DFT results

Ga2SeTe2, two-dimensional (2D) nanosheet, same cell size and shape as Sc2SeTe2; DFT (PBE); work function φ 5.30 eV
Sn2BiTaO6 (space group Pmm2); MACE-MPA-0 (machine-learned potential) (remark: doubtful: it includes the strain energy of another functional's geometry); formation energy per atom -1.84 eV atom⁻¹
phenacite-type trigermanium tetranitride, biaxially strained by +1% in the (0001) plane; PBE0@PBE; theoretical lowest direct band-gap energy E_dir 3.757 eV
GeGa2Te4 (space group R-3m); DFT-LDA; mean atomic volume 25.5 Å³/atom